Computed values

| formula | space group | case | functional | result |
|---|---|---|---|---|
| tetragonal Mn2Zr2CGe2 | I4/mmm, #139 | - | PBEsol+DMFT | maximum long-time d-shell magnetic moment in the paramagnetic phase 2.080 Bohr magnetons; largest equal-time local magnetic moment of any d shell 2.715 Bohr magnetons |
| tetragonal Ru7CuAl6 | P4/mmm, #123 | - | PBEsol+DMFT | maximum long-time d-shell magnetic moment in the paramagnetic phase 0.302 Bohr magnetons; largest equal-time local magnetic moment of any d shell 1.521 Bohr magnetons |
| tetragonal YLuCu4O8 | I-4, #82 | - | PBEsol+DMFT | maximum long-time d-shell magnetic moment in the paramagnetic phase 0.325 Bohr magnetons; largest equal-time local magnetic moment of any d shell 0.863 Bohr magnetons; QP mass enhancement 2.091 |
| trigonal Ni2SeS3 | P-3m1, #164 | isolated sheet, 1L | PBEsol+DMFT | maximum long-time d-shell magnetic moment in the paramagnetic phase 0.041 Bohr magnetons; largest equal-time local magnetic moment of any d shell 1.108 Bohr magnetons |
| AgZn2MnS4 | I-42m | - | PBEsol+DMFT | maximum long-time d-shell magnetic moment in the paramagnetic phase 4.181 Bohr magnetons; largest equal-time local magnetic moment of any d shell 4.279 Bohr magnetons |
| Nb4WGe3 | I4/mcm | - | PBEsol+DMFT | maximum long-time d-shell magnetic moment in the paramagnetic phase 0.051 Bohr magnetons; largest equal-time local magnetic moment of any d shell 1.725 Bohr magnetons; QP mass enhancement 1.080 |
| tetragonal Mg6YTi | P4/mmm, #123 | - | PBEsol+DMFT | maximum long-time d-shell magnetic moment in the paramagnetic phase 2.143 Bohr magnetons; largest equal-time local magnetic moment of any d shell 2.584 Bohr magnetons |
| cubic CoCuAl2 | Fm-3m, #225 | (110) surface plane, 10.2 Å thick | PBEsol+DMFT | maximum long-time d-shell magnetic moment in the paramagnetic phase 0.343 Bohr magnetons; largest equal-time local magnetic moment of any d shell 1.363 Bohr magnetons; QP mass enhancement 1.416 |